Calculated properties

the gas-phase dissociative electron attachment e⁻ + AlCl(SMe) → Al(SMe)⁻ + Cl was studied in CCSD(T)//ωB97X-D3(BJ) (remark: not checked against measurements), where its thermochemical threshold energy at 0 K equals 2.92 eV.

the gas-phase ion-pair formation e⁻ + n-C3F7OCF=CF2 → CF3CFCF2OCFCF2⁺ (rearranged) + F⁻ + e⁻ (parent molecule: perfluoro(propyl vinyl ether)) was studied in r2SCAN-D4//ωB97X-D3(BJ) (remark: not checked against measurements; a ground state's spin is unsure), where its thermochemical threshold energy at 0 K equals 10.59 eV.